Crystal, Symmetry, Theory, Remark, Result
Cs3KAu2As2, Pm, r2SCAN meta-GGA, doubtful, mean electronic relative permittivity 6.336; long-wavelength refractive index (mean over directions) 2.517
tetragonal Na2PbGeS4, I-42m, DFT (PBEsol), -, mean electronic relative permittivity 6.526; long-wavelength refractive index (mean over directions) 2.555; birefringence (extraordinary less ordinary index) 0.444
monoclinic Pb2SnZnSe4, Pm, DFT (PBEsol), doubtful, mean electronic relative permittivity 10.49; long-wavelength refractive index (mean over directions) 3.238
Mg3HgS4, P-43m, EV93, -, mean electronic relative permittivity 4.484; long-wavelength refractive index (mean over directions) 2.118; birefringence (extraordinary less ordinary index) 0.000